Task: estimate the r²SCAN ΔSCF on r²SCAN+rVV10 geometries result for a surface Al atom (bonded to F and 3 O; 1.6 Å below the adsorbate-free surface's top heavy atom) beside intact adsorbed AlEt3 on a-Al2O3 with F coverage of 7.2 nm⁻² (adsorption density 0.90 nm⁻²) (remark: its lab check passed, but had no case like this; one small patch, and a learned potential made the glass; the surface is metastable, as it has a lower form; partly dissociated, with a bond stretched by over 18%; its calibration, in a metal, may not carry over; a bond of the surface opens).
Answer: binding energy Eb of the aluminum 2p3/2 level with respect to the vacuum level of the surface without adsorbates (calibrated to one measured line) 81.11 eV